Calculations on InIr5Sc2B2 (P4/mbm, tetragonal) with r2SCAN meta-GGA yield a zz component of the Sc electric-field-gradient tensor in its principal axis system of 0.66 ×10²¹ V/m², a η of the EFG at Sc of 0.88, an abs(CQ) for Sc of 3.52 MHz, a highest zero-field quadrupole resonance frequency of the Sc nuclei of 0.691 MHz, a zz component of the In electric-field-gradient tensor in its principal axis system of 7.51 ×10²¹ V/m² and a η of the EFG at In of 0.00.